## SiO2(101) (α-cristobalite, 4.9 single silanols/nm²), band of the O-H stretch of weakly hydrogen-bonded OH bonded to In and Si (one mode per cell) at the reacting site before the step In-O-H* + HfCl4 → In-O-HfCl3* + HCl (earlier: InMe3 binds at O-H and loses Me as CH4, then H2O replaces the grafted group's Me with OH, releasing CH4 (twice)), cell covering 1.6 square nanometres
rev-vdW-DF2 results
remark: not checked against measurements
IR band intensity per simulation cell (electric field along the surface normal): 5.0 km/mol

## otherwise H-covered Si(001)-2×1, band of the bend of H bonded to Ge and Si (the higher in wavenumber of 2 such; one mode per cell) at the reacting site after the step Cl* + H* → HCl(g) (with both atoms from the first of two neighbouring top atoms that aren't dimerised (SiH-Cl and GeH-H); each site atom also has an outer H), 2.4 nm² cell
r2SCAN+rVV10 results
remark: not checked against measurements; the product may have lower forms
IR band intensity per simulation cell (electric field along the surface normal): 0.1 km/mol